{"formula": "bare zinc-blende ZnS(110)", "case": "recoil ejection of S from the surface, kick along the outward normal to the S atom, which has 3 S-Zn bonds to the surface and lies 0.01 Å below the highest atom, 1.22 nm² cell at 0 K, one trajectory after a recoil of 7.819 eV", "xc": "r2SCAN molecular dynamics", "restoring force F acting on the recoiling S atom at 105.14 fs [eV/Å]": 0.33}